α-silicon nitride (P31c), Zr_Si, on the 6c site with 4 N neighbours at a mean 1.74 Å
functional: DD-RSH-CAM
remark: this charge state isn't settled
minimum Zr–N interatomic distance in charge state +2: 1.99 Å
off-center distance of the Zr dopant, charge state +2: 1.66 Å
minimum Zr–N interatomic distance in charge state 0: 1.98 Å
off-center distance of the Zr dopant, charge state 0: 0.14 Å
minimum Zr–N interatomic distance in charge state -1: 2.01 Å
off-center distance of the Zr dopant, charge state -1: 0.28 Å

wurtzite gallium nitride (P6₃mc), Zr_Ga
functional: DD-RSH-CAM
minimum Zr–N interatomic distance in charge state +1: 2.03 Å
off-center distance of the Zr dopant, charge state +1: 0.04 Å

wurtzite InN (P63mc), Zr on In's site
functional: r2SCAN meta-GGA
minimum Zr–N interatomic distance in charge state +1: 2.09 Å
off-center distance of the Zr dopant, charge state +1: 0.02 Å

wurtzite aluminum nitride, Zr_Al
functional: r2SCAN meta-GGA
minimum Zr–N interatomic distance in charge state 0: 2.06 Å
off-center distance of the Zr dopant, charge state 0: 0.23 Å
minimum Zr–N interatomic distance in charge state -1: 2.15 Å
off-center distance of the Zr dopant, charge state -1: 0.38 Å